Ti-Nb-Mo-Cu compound TiNbMoCu in F-43m, #216 by AM05 -> density of states within about 0.2 eV of the Fermi level 0.995 states/eV per atom, mean Fermi velocity 3.408 10⁵ m/s
PtRh3 in P4/mmm by SCAN+rVV10 -> density of states within about 0.2 eV of the Fermi level 1.207 states/eV per atom, mean Fermi velocity 4.570 10⁵ m/s
CN3Ta2Ti2 in Pm, #6 by DFT (PBEsol) -> density of states within about 0.2 eV of the Fermi level 0.658 states/eV per atom, spin polarisation near the Fermi level 6.36 %, shear modulus (Hill average) 179.9 GPa, Young's modulus (Hill average) 449.1 GPa, largest spin moment on one atom 0.155 μB, Poisson's ratio (Hill average) 0.248
Sr-Pd-Al compound SrPdAl3 in I4mm, #107, +2.25% [001]/[110] shear strain by HISS -> density of states within about 0.2 eV of the Fermi level 0.332 states/eV per atom, energy relative to the unstrained cell 0.932 meV/atom, shear stress 0.766 GPa
Sc-Ni compound ScNi in Pm-3m, #221 by r2SCAN meta-GGA -> density of states within about 0.2 eV of the Fermi level 0.653 states/eV per atom, mean Fermi velocity 6.065 10⁵ m/s
Sr2RuGa in R3m, at 4.5 GPa by DFT (PBEsol) -> density of states within about 0.2 eV of the Fermi level 0.863 states/eV per atom, mean Fermi velocity 2.915 10⁵ m/s
Sr2NbO4 (strontium niobium oxide) in I4/mmm, #139, uniaxially strained by +2% along [110] by OFR2 -> density of states within about 0.2 eV of the Fermi level 0.417 states/eV per atom, energy relative to the unstrained cell 2.305 meV/atom, uniaxial stress, positive in tension 2.607 GPa
Rh-Pd compound RhPd5 in P4/mmm, #123, -1% (100) biaxial strain by r2SCAN+D3(BJ)-ATM -> density of states within about 0.2 eV of the Fermi level 1.880 states/eV per atom, energy relative to the unstrained cell 2.593 meV/atom, mean in-plane stress, positive in tension -2.821 GPa
TiNiAl2 in Cmcm by DFT (PBEsol) (remark: doubtful: the average over energy may be far from the value at the Fermi level itself, and can even change the other way) -> density of states within about 0.2 eV of the Fermi level 0.570 states/eV per atom
FePdCu2 in P4mm, -1% uniaxial strain along [100] by DFT (PBEsol) -> density of states within about 0.2 eV of the Fermi level 0.600 states/eV per atom, mean Fermi velocity 4.364 10⁵ m/s, spin polarisation near the Fermi level -42.60 %, largest spin moment on one atom 2.739 μB, energy relative to the unstrained cell 0.654 meV/atom, uniaxial stress, positive in tension -1.829 GPa
Zr-Ta-Fe compound ZrTaFe2 in P4/mmm, #123 by rMS-RPBEl -> density of states within about 0.2 eV of the Fermi level 0.627 states/eV per atom, mean Fermi velocity 4.042 10⁵ m/s, spin polarisation near the Fermi level 59.75 %, largest spin moment on one atom 1.090 μB
Sn2AsSe in R-3m by HSE06 hybrid DFT -> density of states within about 0.2 eV of the Fermi level 0.454 states/eV per atom, mean Fermi velocity 7.505 10⁵ m/s
B8 aluminium arsenide, +2.4% (0001) biaxial strain by DFT (PBEsol) -> density of states within about 0.2 eV of the Fermi level 0.172 states/eV per atom, mean Fermi velocity 7.417 10⁵ m/s, energy relative to the unstrained cell 8.362 meV/atom, mean in-plane stress, positive in tension 3.518 GPa
Y-Ti compound YTi3 in P63/mmc, #194 by optPBE-vdW -> density of states within about 0.2 eV of the Fermi level 1.338 states/eV per atom
Ca-Mg-Cu compound CaMg2Cu4 in I4/mmm, #139 by r2SCAN meta-GGA -> density of states within about 0.2 eV of the Fermi level 0.325 states/eV per atom
Nb-Mo-Cu-Al compound Nb3Mo3CuAl in R3, #146 by HSE06 hybrid DFT -> density of states within about 0.2 eV of the Fermi level 0.757 states/eV per atom
Zr2Al in I4/mmm, on the lattice of Ti2Al by DFT-LDA -> density of states within about 0.2 eV of the Fermi level 0.721 states/eV per atom, mean Fermi velocity 4.463 10⁵ m/s
NiPdZn2As2 (nickel palladium zinc arsenide) in P-4m2, #115, under uniaxial strain of +1.5% in the [100] direction, other dimensions fixed by BEEF-vdW -> density of states within about 0.2 eV of the Fermi level 0.370 states/eV per atom, energy relative to the unstrained cell 1.096 meV/atom, uniaxial stress, positive in tension 1.679 GPa
Pt-Au compound Pt2Au3 in R-3m, #166, -2% (0001) biaxial strain by OFR2 -> density of states within about 0.2 eV of the Fermi level 0.427 states/eV per atom, energy relative to the unstrained cell 13.40 meV/atom, mean in-plane stress, positive in tension -6.880 GPa
WAlO4 in Cmmm, -4.5% uniaxial strain along [001] by HISS -> density of states within about 0.2 eV of the Fermi level 0.041 states/eV per atom, energy relative to the unstrained cell 29.26 meV/atom, uniaxial stress, positive in tension -22.66 GPa
Pd-Zn compound Pd3Zn in Pm-3m, #221, +1.5% (001) biaxial strain by r2SCAN meta-GGA -> density of states within about 0.2 eV of the Fermi level 0.983 states/eV per atom, mean Fermi velocity 3.675 10⁵ m/s, energy relative to the unstrained cell 1.303 meV/atom, mean in-plane stress, positive in tension 0.768 GPa
Ta-Nb-Ni compound Ta2NbNi in P4/mmm, #123 by vdW-DF3-opt1 -> density of states within about 0.2 eV of the Fermi level 1.016 states/eV per atom, mean Fermi velocity 3.542 10⁵ m/s
cubic perovskite BaMoO3, uniaxially strained by +1% along [001] by r2SCAN meta-GGA -> density of states within about 0.2 eV of the Fermi level 0.385 states/eV per atom, energy relative to the unstrained cell 0.464 meV/atom, uniaxial stress, positive in tension 1.524 GPa
Ta-Cu-Ga-Al compound TaCuGaAl in Pmmm, #47 by HSE12s -> density of states within about 0.2 eV of the Fermi level 0.184 states/eV per atom, mean Fermi velocity 8.451 10⁵ m/s